Calculated properties

* LaSc2Mg (space group Immm): DFT (r2SCAN) N_5d(E_F) of La in states/(eV·La atom) 0.77, N_4f(E_F) of La in states/(eV·La atom) 0.13, N_3d(E_F) of Sc in states/(eV·Sc atom) 1.05